the aqueous cleavage of the Si-H bond of SiF3-H by NH2O⁻, 3 further explicit waters, etchant at 1 mol/L, associative path | r2SCAN-D4/SMD//B3LYP-D4 (remark: this method missed its lab check) | Gibbs energy barrier at 25 °C (largest rise from the reactants or any minimum reached first, even off the path): 37.7 kJ/mol | log10 of the Eyring rate per bond in s⁻¹ (25 °C, 1 mol/L of etchant): 6.2
polar orthorhombic (Pca21) Hf0.5Zr0.5O2 with Ti on 12.5% of the cation sites, (001) film at 0% biaxial strain, one quasi-random Hf14Zr14Ti4O64 cell, lowest unconstrained path found for polarization reversal in 32 formula units | HSE06 on r2SCAN+rVV10 geometries (remark: not checked against measurements) | switching barrier: 21.5 meV per formula unit
amorphous phase of In-Ga-Zn-O with 3:1:1 cation stoichiometry, O atom (bonded to 1 In, 1 Ga and 2 Zn; 2.77 Å from the defect) at an O vacancy with one H 3.9 Å away (charge -1; as H on metal; the missing O was bonded to 2 In and 1 Zn; the metals nearest to the vacant site are Ga at 1.1 Å, Zn at 1.8 Å, Zn at 2.0 Å, In at 3.3 Å and Zn at 3.4 Å) | LAK on r2SCAN geometries (remark: such values missed their lab check; a learned potential made the glass; it may ionize in a larger cell; metals trap two of the electrons, and in HSE06 such forms are almost never as stable as charge +1) | quadrupole coupling C_Q of ¹⁷O: 3.15 MHz
amorphous SiO2 with 4.1 OH per nm², band of the Si-O stretch of OH bonded to Si (mixed with the bend of OH bonded to Si; motion of the slab's own bonds; the higher in wavenumber of 2 such; one mode per cell) at the reacting site before the step O-H* + O-Hf(NEtMe)3* → (O)2Hf(NEtMe)2* + HNEtMe (earlier: Hf(NEtMe)4 binds at O-H and loses NEtMe as HNEtMe), 1.5 nm² cell | rev-vdW-DF2 (remark: not checked against measurements; one small patch, and a learned potential made the glass) | infrared intensity (per cell, field normal to the surface): 0.2 km/mol
SiH2Cl2 adsorbed on the amorphous Ta2O5 surface carrying 4.7 OH per square nanometre, coverage 0.79 per nm², reacted: split into SiH2Cl (on O) and Cl (on Ta), 1 Si-Cl bond opened | HSE06-D3//r2SCAN+rVV10 (remark: not checked against measurements; one small patch, and a learned potential made the glass; the surface is metastable, as it has a lower form; other products may be lower) | reactive adsorption energy from the gas (negative if exothermic): -1.89 eV
the reaction cod* → cyclo[CH2CH2CHCHCH2CHCHCH]* + H* on Pt(111), cod: 1,5-cyclooctadiene | harmonic transition-state theory on rev-vdW-DF2 (remark: this method missed its lab check on barriers) | log10 of the forward rate constant in s⁻¹ (200 °C): 7.5 | log10 of the forward rate constant in s⁻¹ (300 °C): 8.5 | log10 of the forward rate constant in s⁻¹ (400 °C): 9.3 | log10 of the backward rate constant in s⁻¹ (300 °C, per site at unit coverages): 4.4 | log10 of the reaction probability per collision from the gas (300 °C): 0.0
ferroelectric o-phase (Pca21) Hf0.5Zr0.5O2 (001) layer between two grounded Mo (110) contacts, 8 cation monolayers, ordered alloy, bcc Mo electrodes strained to the film's in-plane lattice, abrupt single-domain, P up relative to a cubic fluorite reference, one O added between cation planes 1 and 2 numbered from the bottom, 1 per 79 Å², neutral supercell | PBEsol on r2SCAN+rVV10 geometries (remark: not checked against measurements; the defect may be spread over several sites) | formation energy of the added O (relative to O2 at 0 K, uncorrected): -2.10 eV
extra O atom at an interstitial site near the amorphous ZrO2/amorphous Al2O3 interface, interface 1, 2.7 Å into a-Al2O3, bonds to 1 Al + 1 O (q = +2) and to 2 Al + 1 Zr (q = -2) | HSE06 (remark: one site in one model; not converged with the cell's size; its depth differs with its charge; this method missed its lab check) | transition level above valence band of amorphous ZrO2 (0/-1): 1.61 eV | transition level below conduction band of amorphous ZrO2 (0/-1): 3.45 eV | transition level above valence band of amorphous Al2O3 (0/-1): 1.57 eV | transition level below conduction band of amorphous Al2O3 (0/-1): 3.87 eV | transition level above valence band of amorphous ZrO2 (-1/-2): 1.68 eV | transition level below conduction band of amorphous ZrO2 (-1/-2): 3.39 eV
hydroxylated Al2O3(0001) of the α phase, with 15.3 bridging OH groups per nm², reaction O-H* + (O)2Zr(C5H5)(NMe2)* → (O)3Zr(C5H5)* + HNMe2 (later ligand exchange; following O-H* + ZrCp(NMe2)3 → O-Zr(C5H5)(NMe2)2* + HNMe2 and then O-H* + O-Zr(C5H5)(NMe2)2* → (O)2Zr(C5H5)(NMe2)* + HNMe2; the grafted Zr is bonded to three O of the surface), periodic cell with a 1.37 nm² cross section | transition-state theory on RPBE//r2SCAN+rVV10 (remark: r2SCAN+rVV10 missed its lab check on barriers; a higher saddle may lie on the way; the proton has already passed before the step; the saddle may be that of another motion; the starting fragment isn't quite the equation's) | log10 of the rate constant of crossing the barrier in s⁻¹ (100 °C): 9.8 | log10 of the rate constant of crossing the barrier in s⁻¹ (200 °C): 10.7 | log10 of the rate constant of crossing the barrier in s⁻¹ (300 °C): 11.3 | log10 of the rate constant of crossing the barrier in s⁻¹ (400 °C): 11.7
a regular O atom near the interface of SiO2 on Si0.5Ge0.5(001) strained to Si, 0.5 Å into the amorphous SiO2 from interface 2, total charge +1, reaction: H in a bond of the channel → H on the interface's O | HSE06 + transition-state theory with a kT/h prefactor (remark: one path at one site in one model; more than one step, with one saddle converged; not checked against measurements) | log10 of the zero-point-corrected forward rate per second (at 125 °C): -3.7 | log10 of the zero-point-corrected forward rate per second (at 400 °C): 3.3 | log10 of the zero-point-corrected reverse rate per second (at 125 °C): 0.5 | log10 of the zero-point-corrected reverse rate per second (at 400 °C): 5.8
surface reaction Si2Cl6(a) → 2 SiCl3(a) on Si-terminated NbSi2 (10-12) precovered with 7.8 Cl per square nanometre, simulation cell of 1.53 nm² in the surface plane | harmonic transition-state theory on rev-vdW-DF2 (remark: this method missed its lab check on clean surfaces' barriers; the surface itself rearranges; counts from the reactant's rearranged layer; the top may be too high, as its layer is in a higher form than the reactant's; only an estimate, as no saddle converged; may be too fast, as any rise to the separated fragments isn't counted) | log10 of the reaction probability per collision from the gas (300 °C, if the layer doesn't block it): -36.0
otherwise Cl-covered Ge(001)-2×1, reaction SbH3(g) → SbH2* + H* (dissociative adsorption) at the two atoms of one dimer (bare Ge and bare Ge), 2.56 nm² cell | HSE06-D3(BJ)//r2SCAN+rVV10 with a ωB97M-V cluster correction (remark: r2SCAN+rVV10 missed its lab check on barriers) | activation barrier (from the adsorbed state): 1.10 eV | transition-state energy (relative to the separated reactants): -0.31 eV | reverse barrier: 1.97 eV
bare (010) surface of β-Ga2O3, reaction Ga* + Hhfac(g) → Ga(hfac)* + H* (on O) at a top Ga atom (originally bonded to 3 O), lateral cell area of 1.37 nm² | HSE06-D3(BJ)//r2SCAN+rVV10 (remark: not checked against measurements; a state may be metastable; the surface is metastable, as it has a lower form) | reaction energy of the ligand's uptake: -3.41 eV
clean (-111)-oriented monoclinic HfO2 surface, surface Hf atom (bonded to 6 O, and to Cl of the adsorbate; 1.1 Å below the adsorbate-free surface's top heavy atom; one of 2 alike) beside intact adsorbed TaCl5, θ = 0.76 nm⁻² | HSE06 ΔSCF on r2SCAN+rVV10 geometries (remark: its lab check passed, but had no case like this; less sure for a transition metal in a compound) | core-level Hf 4f7/2 binding-energy shift (relative to the substrate's own line): 0.14 eV
AlI3 adsorbed on Al/Ir-terminated IrAl(110) precovered with 2.9 PF3 per nm², 1.02 nm² cell | optB88-vdW//rev-vdW-DF2 (remark: the same calculation in rev-vdW-DF2 missed its lab check on clean surfaces; an adsorbed state may be short-lived; it may split as it lands) | change in adsorption energy from the clean surface (positive if weaker): 0.48 eV
H-covered Au(100) at a coverage of 23.8 H atoms/nm², starting from the clean surface, lateral cell area of 1.34 nm² | r2SCAN+rVV10 (remark: a rebuilt layer, which a real surface needn't reach; from a provisional projection) | mean H-Au ICOHP (added H bonded to 2 Au): -2.08 eV | mean H-Au bond order ICOBI (added H bonded to 2 Au): 0.27
CoCp2 adsorbed on hydroxylated wurtzite ZnO(0001), with 5.6 bridging OH per nm², coverage 0.92 per nm², reacted: split into CoC5H5 (on O) and C5H5 (on Zn), 5 Co-C bonds opened | r2SCAN+rVV10 (remark: not checked against measurements; the slab has an unscreened polarization field; other products may be lower) | reactive adsorption energy from the gas (negative if exothermic): -1.73 eV
amorphous indium gallium oxide with an atomic In:Ga ratio of 1:5, Ga atom (bonded to 4 O; 3.60 Å from the defect) at an O vacancy holding one H (charge +1; as H on metal; the missing O was bonded to 1 In and 2 Ga; nearest metals Ga at 1.7 Å, In at 2.2 Å, Ga at 2.8 Å, Ga at 3.0 Å and Ga at 3.3 Å) | HSE06 on r2SCAN geometries (remark: such values missed their lab check; a learned potential made the glass; includes a lasting rearrangement of the glass) | quadrupole coupling C_Q of ⁷¹Ga: -22.7 MHz
nitrogen on the oxygen site near the Al2O3/Al0.25Ga0.75N(0001) interface, N-face (000-1) Al0.25Ga0.75N/a-Al2O3 interface 2, site 2.9 Å into the Al2O3, bonded to 3 Al | r2SCAN (remark: one site in one model; includes a wider rearrangement of the stack; not converged with the cell's size; its depth differs with its charge; the same calculation in HSE06 missed its lab check) | effective correlation energy U (charge +2): 1.20 eV
the reaction SiH(CH3)3* → Si(CH3)3* + H* on Ru(0001) precovered with 11.8 F per nm², 1.02 nm² cell | r2SCAN+rVV10//rev-vdW-DF2 (remark: the same calculation in rev-vdW-DF2 missed its lab check on clean surfaces' barriers; the barrier may be too high, as the path starts above the reactants' lowest state; any barrier to entering the layer is left out) | energy of the transition state relative to the gas-phase reactant: -0.10 eV
amorphous indium zinc oxide with an atomic In:Zn ratio of 1:1, H atom (neighbours Zn at 1.73 Å (which has 3 O), Zn at 1.77 Å (3 O); nearest O at 2.54 and 2.66 Å) at an O vacancy holding one H (charge -1; as H on metal; the missing O was bonded to 1 In and 2 Zn; nearest metals Zn at 1.7 Å, In at 1.9 Å, Zn at 2.0 Å, Zn at 3.1 Å and Zn at 3.4 Å) | r2SCAN (remark: such values missed their lab check, which had only other elements; a learned potential made the glass; it may ionize in a larger cell; metals trap two of the electrons, and in HSE06 such forms are almost never as stable as charge +1) | quadrupole coupling C_Q of ²H: 0.046 MHz | field-gradient asymmetry η: 0.40
clean InAs(001)-β2(2×4), reaction H2S(g) → SH* + H* (dissociative adsorption; SH goes to the In atom and H to the As atom) at a threefold atom at the trench's edge and the dimer atom that it bears (bare In and bare As), 2.96 nm² cell | rev-vdW-DF2//r2SCAN+rVV10 (remark: not checked against measurements) | adsorption energy before reaction (negative if bound): -0.56 eV | reaction energy (from the separated reactants to the product): -0.69 eV
Ga7AlAs8 (space group F-43m), interstitial Zn, an ordered alloy | r2SCAN | Bader charge of the Zn atom (defect charge +2): 0.65 e | Bader charge of the Zn atom (defect charge +1): 0.35 e
GaInO4Zn, oxygen recoil atom, layered, Ga/Zn-ordered structure, axes b < a < c, bonded to 3 In and 1 Zn, 182-atom cell at 0 K, kicked along [0.04 1 0.49], 31° from pointing at a bonded neighbour, on a line that passes 1.1 Å from the O atom 2.6 Å ahead, one trajectory after a recoil of 20.6 eV | r2SCAN molecular dynamics (remark: may be off, as a trajectory didn't conserve energy well) | time of the highest potential energy: 94.8 fs | distance of the struck atom from its site (at the highest potential energy): 3.91 Å | closest Ga-Ga approach in the cell: 2.77 Å | closest Ga-In approach in the cell: 3.20 Å | closest Ga-O approach in the cell: 1.66 Å | closest Ga-Zn approach in the cell: 2.75 Å